DFT results

| formula | symmetry | method | remark | maximum spin polarization of the current over all directions [%] | largest altermagnetic splitting between spin-up and spin-down bands [eV] | average AM spin splitting [eV] |
|---|---|---|---|---|---|---|
| WCo7 | P-6m2 | DFT-r2SCAN | not an altermagnet | 0.00 | 0.00 | 0.000 |